First-principles data

crystal & case & functional & remark & result \\
\hline
silicon–oxygen bond rupture by HF$_{2}$⁻ together with NH$_{4}$⁺ in water for the Si(CH$_{3}$)$_{2}$(OH)–OSi(OH)$_{3}$ cluster representing a low-k organosilicate & microsolvated by 3 additional H2O, c(preassociated etchant) = 1 mol/L, associative path & ωB97M-V/SMD//B3LYP-D4 & this method missed its lab check; the change with temperature is unreliable & Gibbs energy of activation at 80 °C taken as the largest increase from the reactants or any preceding minimum 81.5 kJ/mol; log10 of the reaction rate per bond in 1/s from the Eyring equation at 80 °C with the preassociated etchant complex at 1 M 0.8 \\
wet-etch step in which aqueous HF$_{2}$⁻ breaks the Sc-O bond of the Sc$_{2}$O$_{3}$ cluster model ScF$_{2}$(H$_{2}$O)-OSc(OH)$_{2}$(H$_{2}$O) & plus 3 explicit H2O, etchant conc. 1 M, route beginning with attachment of the incoming group to the metal & ωB97M-V/SMD//B3LYP-D4 & this method missed its lab check; the change with temperature is unreliable; the metal has fewer neighbors than in many solids, so may react far more easily than its film; the metal may hold too few waters; ωB97M-V's barriers on metals are below measured ones; forms with a further bridge, which can be much lower, were left out & Gibbs energy of activation at 80 °C taken as the largest increase from the reactants or any preceding minimum 39.5 kJ/mol; log10 of the Eyring rate constant per bond (s⁻¹) at 80 °C and 1 M etchant 7.0 \\
H$_{2}$O$_{2}$/HF oxidation of the Si-H bond in the SiGe cluster model SiH(GeH$_{3}$)$_{2}$-H, in water & 3 additional explicit water molecules, 1 M preassociated etchant, stepwise oxidation & ωB97M-V/SMD//B3LYP-D4 & this method missed its lab check; the change with temperature is unreliable & Gibbs energy of activation at 80 °C taken as the largest increase from the reactants or any preceding minimum 154.5 kJ/mol; log10 of the reaction rate per bond in 1/s from the Eyring equation at 80 °C with the preassociated etchant complex at 1 M -10.0 \\
Zn-O bond cleavage in Zn(OH)(H$_{2}$O)$_{2}$-OZn(OH)(H$_{2}$O)$_{2}$ (a cluster model for In, Ga, Zn or Sn oxides such as IGZO or ITO) by aqueous HBr & 3 additional explicit water molecules, 1 M preassociated etchant, incoming ligand binds to the metal first & ωB97M-V/SMD//B3LYP-D4 & this method missed its lab check; the change with temperature is unreliable; the metal has fewer neighbors than in many solids, so may react far more easily than its film; the metal may hold too few waters; ωB97M-V's barriers on metals are below measured ones; forms with a further bridge, which can be much lower, were left out & Gibbs energy of activation at 80 °C taken as the largest increase from the reactants or any preceding minimum 46.3 kJ/mol; log10 of the reaction rate per bond in 1/s from the Eyring equation at 80 °C with the preassociated etchant complex at 1 M 6.0 \\
oxidation by aqueous H$_{2}$O$_{2}$ plus HCl of the Si-Si back bond of SiH(OH)-Si on an edge of an H-capped Si10 cluster ((100) model) & 3 additional explicit water molecules, 1 M preassociated etchant, stepwise oxidation & ωB97M-V/SMD//B3LYP-D4 & this method missed its lab check; the change with temperature is unreliable & Gibbs energy of activation at 80 °C taken as the largest increase from the reactants or any preceding minimum 113.0 kJ/mol; log10 of the reaction rate per bond in 1/s from the Eyring equation at 80 °C with the preassociated etchant complex at 1 M -3.9 \\
reaction of HF with Y(OH)F(H$_{2}$O)–OY(OH)$_{2}$(H$_{2}$O) (model compound for Y$_{2}$O$_{3}$) that cleaves the Y–O linkage in aqueous solution & plus 3 explicit H2O, etchant conc. 1 M, route beginning with attachment of the incoming group to the metal & ωB97M-V/SMD//B3LYP-D4 & this method missed its lab check; the change with temperature is unreliable; the metal has fewer neighbors than in many solids, so may react far more easily than its film; the metal may hold too few waters; ωB97M-V's barriers on metals are below measured ones; forms with a further bridge, which can be much lower, were left out & Gibbs energy of activation at 80 °C taken as the largest increase from the reactants or any preceding minimum 36.8 kJ/mol; log10 of the Eyring rate constant per bond (s⁻¹) at 80 °C and 1 M etchant 7.4 \\
wet-chemical scission of the scandium silicate model compound Sc(OH)$_{2}$(H$_{2}$O)–OSi(OH)$_{3}$ at its Sc–O bond by aqueous H$_{2}$O$_{2}$ along a pathway that conserves the O–O bond & plus 3 explicit H2O, etchant conc. 1 M, route beginning with attachment of the incoming group to the metal & ωB97M-V/SMD//B3LYP-D4 & this method missed its lab check; the change with temperature is unreliable; the metal has fewer neighbors than in many solids, so may react far more easily than its film; the metal may hold too few waters; ωB97M-V's barriers on metals are below measured ones; forms with a further bridge, which can be much lower, were left out & Δ‡G at 80 °C (greatest increase from the reactants or any preceding local minimum, counting those off the path) 51.0 kJ/mol; log10 of the Eyring rate constant per bond (s⁻¹) at 80 °C and 1 M etchant 5.3 \\
the aqueous cleavage of the W-O bond of WO2(OH)-OWO2OH (a cluster model of WO3) by HF2⁻ with NH4⁺ & 3 further explicit waters, etchant at 1 mol/L, its parts already together, a path on which the metal first binds the new group & ωB97M-V/SMD//B3LYP-D4 & this method missed its lab check; the change with temperature is unreliable; the vibrations don't confirm a saddle; the metal has fewer neighbors than in many solids, so may react far more easily than its film; the metal may hold too few waters; ωB97M-V's barriers on metals are below measured ones; forms with a further bridge, which can be much lower, were left out & Gibbs energy of activation at 80 °C taken as the largest increase from the reactants or any preceding minimum 55.0 kJ/mol; log10 of the reaction rate per bond in 1/s from the Eyring equation at 80 °C with the preassociated etchant complex at 1 M 4.7 \\
HF attack on a Ge(OH)$_{3}$-OSiH$_{3}$ cluster representing oxidized SiGe with Ge–O bond rupture in aqueous medium & etchant at 1 mol/L, no additional explicit waters, associative path & ωB97M-V/SMD//B3LYP-D4 & this method missed its lab check; the change with temperature is unreliable & Gibbs energy of activation at 80 °C taken as the largest increase from the reactants or any preceding minimum 83.2 kJ/mol; log10 of the Eyring rate constant per bond (s⁻¹) at 80 °C and 1 M etchant 0.6 \\
aqueous-phase attack of the HF$_{2}$⁻ ion that cleaves the Si–N bond of Si(OH)$_{3}$-NH$_{2}$ (a cluster representing silicon nitride) & 6 additional explicit water molecules, 1 M etchant, associative mechanism & ωB97M-V/SMD//B3LYP-D4 & this method missed its lab check; the change with temperature is unreliable; ωB97M-V's Si-N barriers are far below those from measured etch rates & Gibbs energy of activation at 80 °C taken as the largest increase from the reactants or any preceding minimum 34.6 kJ/mol; log10 of the Eyring rate constant per bond (s⁻¹) at 80 °C and 1 M etchant 7.8 \\
oxidation by aqueous H$_{2}$O$_{2}$ plus NH$_{3}$ of the Si-Si back bond of SiHF-Si on an edge of an H-capped Si10 cluster ((100) model) & 3 additional explicit water molecules, 1 M preassociated etchant, stepwise oxidation & ωB97M-V/SMD//B3LYP-D4 & this method missed its lab check; the change with temperature is unreliable & Gibbs energy of activation at 80 °C taken as the largest increase from the reactants or any preceding minimum 33.5 kJ/mol; log10 of the reaction rate per bond in 1/s from the Eyring equation at 80 °C with the preassociated etchant complex at 1 M 7.9 \\
wet-etch step in which aqueous F⁻ breaks the Sc-O bond of the Sc$_{2}$O$_{3}$ cluster model ScCl$_{2}$(H$_{2}$O)-OSc(OH)$_{2}$(H$_{2}$O) & plus 3 explicit H2O, etchant conc. 1 M, route beginning with attachment of the incoming group to the metal & ωB97M-V/SMD//B3LYP-D4 & this method missed its lab check; the change with temperature is unreliable; another path, with a much lower barrier, may be taken instead; the metal has fewer neighbors than in many solids, so may react far more easily than its film; the metal may hold too few waters; ωB97M-V's barriers on metals are below measured ones; forms with a further bridge, which can be much lower, were left out & Gibbs energy of activation at 80 °C taken as the largest increase from the reactants or any preceding minimum 52.0 kJ/mol; log10 of the Eyring rate constant per bond (s⁻¹) at 80 °C and 1 M etchant 5.2 \\